In4Al7GeP12 in P1, triclinic, dopants on mutually distant sites by HSE -> d_min(Ge–Ge) 6.803 Å
ordered AlP0.8Sb0.2 in I-4, tetragonal by r²SCAN+rVV10 -> direction-averaged hole mass mh (harmonic mean) 0.351 m_e
Zr-Mo-Rh compound Zr6MoRh in I4/mmm, tetragonal, (100) surface, 11.6 Å thick by r²SCAN -> γ_surf 1.66 J/m2
manganese aluminum silicide MnAlSi in P4/nmm, tetragonal, (001) surface, 11.4 Å thick by v2-sregTM -> total magnetic moment per atom 0.66 μB/atom
RhCr3S6 in R-3, Sn substituting for Cr (site 2 of 2), 1 in 9 by OFR2 (remark: doubtful: it includes the strain energy of another functional's geometry) -> substitution energy 1.91 eV
Ni-Cu compound Ni3Cu7 in C2/m, monoclinic by r²SCAN+rVV10 -> DOS within ~0.2 eV of EF 0.578 states/eV per atom
Ta-Pd compound TaPd3 in Pmmn, orthorhombic, (001) surface, 9.7 Å thick by r²SCAN -> DOS within ~0.2 eV of EF 0.553 states/eV per atom
In3Ga2As3PSb in Cm, monoclinic by SevenNet-l3i5+D3(BJ) (machine-learned potential) -> longitudinal wave speed cL in a polycrystal 3.974 km s⁻¹, polycrystalline shear wave velocity 2.016 km s⁻¹, Debye temperature derived from elastic moduli 224.9 K
La-Rh-Co compound La8Rh3Co in R-3m, rhombohedral, Sr_La center (next to 3 Rh), site fraction 1/16 by GGA-PBEsol -> substitution energy 0.49 eV
Fe-Pt-Pd compound FePt4Pd4 in I4/mmm, tetragonal by EAM (force field) -> elastic stiffness c44 93.65 GPa, Poisson's ratio (Voigt–Reuss–Hill average) 0.381, longitudinal wave speed cL in a polycrystal 4.689 km s⁻¹, polycrystalline shear wave velocity 2.059 km s⁻¹, Debye temperature derived from elastic moduli 285.3 K
Ba2CaTeO6, (110)-oriented slab, t ≈ 12 Å, outermost O atoms replaced with S by HSE -> E_vac − E_CBM 3.54 eV
Na2MnSiO4 (sodium manganese silicate) in Pc, monoclinic, Li_Na center (site 1 of 2), site fraction 1/8 by PBEsol+DMFT -> long-time d-shell moment in the paramagnet (maximum over sites) 4.833 Bohr magnetons, largest instantaneous d-electron local moment 4.850 Bohr magnetons
γ′-TiCo3, Zr_Ti center, site fraction 1/8 by r²SCAN+rVV10 (remark: doubtful) -> DOS within ~0.4 eV of EF 0.749 states/eV per atom, degree of spin polarisation around EF -86.64 %, total spin magnetic moment of the cell 23.06 Bohr magnetons, largest local magnetic moment (spin contribution) 1.370 Bohr magnetons
scandium niobium oxide Sc6NbO12 in R-3, rhombohedral, neutral O_i center, cell size N_atoms = 38 by r²SCAN -> DOS within ~0.4 eV of EF 0.423 states/eV per atom
ordered InP0.5As0.5(100) slab in Pmn2_1, orthorhombic, 8.5 Å thick by HSE -> E_vac − E_CBM 3.77 eV
Ti-Nb-In compound Ti2NbIn in Fm-3m, cubic, Zr_Ti center, site fraction 1/16 by r²SCAN+rVV10 -> substitution energy 0.25 eV
Ta-Ti-Pt-Al compound TaTiPtAl3 in P6_3mc, hexagonal by PBEsol+DMFT -> long-time d-shell moment in the paramagnet (maximum over sites) 0.223 Bohr magnetons, largest instantaneous d-electron local moment 1.632 Bohr magnetons, m*/m_band 1.097
cesium rubidium mercury telluride CsRbHgTe in F-43m, cubic, Se_Te center, site fraction 1/8 by r²SCAN -> length of lattice vector a 8.778 Å, mean dopant–neighbour distance over the 8 closest atoms 3.681 Å, volumetric strain based on volume per atom -1.545 %
Co-Ni-Cu-Ru compound Co4Ni6CuRu in I4/mmm, tetragonal by PBEsol+DMFT -> long-time d-shell moment in the paramagnet (maximum over sites) 1.185 Bohr magnetons, largest instantaneous d-electron local moment 1.721 Bohr magnetons, m*/m_band 2.516
pyrochlore-type lanthanum zirconate, Ti_La center, site fraction 1/8 by HSE (remark: doubtful: the result may have an error that comes from the set-up or the analysis) -> mean dopant–neighbour distance over the 8 closest atoms 2.509 Å
LaBiO3 in Pnma by LDA (remark: doubtful) -> CBM effective mass 0.94 m_e
Rb2TiCl4Br2(100) slab in I4/mmm, tetragonal, 7.1 Å thick by HISS (remark: doubtful: it includes the strain energy of another functional's geometry) -> γ_surf 0.08 J/m2
Ta-Nb-Ru-Co compound TaNbRu5Co in P4/mmm, tetragonal, neutral Nb_Ta center, 32-atom supercell, elemental reference states by HSE (remark: doubtful: it includes the strain energy of another functional's geometry) -> E_f 0.27 eV
L12 Pd3Sn in Pm-3m, Rh substituting for Pd, 1 in 24 by PET-OMAD-S (machine-learned potential) -> substitution energy 0.42 eV
ordered IrIn0.5Ga0.5(110) slab in P4/mmm, tetragonal, 8.4 Å thick by MACE-MPA-0 (machine-learned potential) -> γ_surf 1.37 J/m2
Sc2SnN in P63/mmc by HSE -> DOS within ~0.4 eV of EF 0.267 states/eV per atom
W-Pd-Ag compound WPd2Ag in P4/mmm, tetragonal, (110) surface, 3.9 Å thick by r²SCAN -> electron work function 4.66 eV
barium rhodium germanide BaRh2Ge2 in I4/mmm, tetragonal, (101) surface, 11.8 Å thick by r²SCAN -> γ_surf 1.27 J/m2
Sc-Ti-Ga compound ScTi2Ga4 in I4/mmm, tetragonal, neutral V_Ga center, cell size N_atoms = 28 by LDA -> DOS within ~0.4 eV of EF 0.877 states/eV per atom
BaPd2Ge in P63/mmc by PET-OMat-S (machine-learned potential) (remark: without LO-TO splitting) -> highest optical phonon frequency at Γ 175 1/cm
fergusonite gadolinium niobate(010) slab, 5.5 Å thick by PBEsol+SOC -> E_vac − E_CBM 4.49 eV
H6AlO4I in C2/c, S substituting for I, 1 in 4 by DD-r²SCANH -> calculated energy gap between occupied and unoccupied states 4.511 eV, total spin magnetic moment of the cell 1 Bohr magnetons, largest local magnetic moment (spin contribution) 0.526 Bohr magnetons